- monoclinic TeAsI in P21/m, free-standing 2D crystal, 3 ML: rVV10 ionization energy 5.58 eV
- Mg2ZnSSe2 in Cmc21: r2SCAN+rVV10 computed width of the largest electronic gap close to EF 3.119 eV, computed energy of the lowest unoccupied state relative to the highest occupied state 3.119 eV
- monoclinic BaSrLaTaO6 in Cm: MS0 (remark: doubtful) electron effective mass 0.91 m_e
- TaNiGa in P-62m, (10-10) surface, 5.4 Å film: HISS computed energy band gap 0.00 eV
- triclinic Sr2CrN3 in P-1, (001)-oriented surface, film 12.1 angstroms in thickness: r2SCAN meta-GGA E_vac − E_CBM 2.08 eV
- orthorhombic Rb2K2Cd2SnSi in Amm2: r2SCAN meta-GGA electron effective mass 0.58 m_e
- Cu2ZnCl4 in I-42m, (101) surface, 4.7 Å film: SOGGA computed energy band gap 2.06 eV
- Pd2Te, (001) film, about 12 Å thick: HSE06 hybrid DFT WF 4.43 eV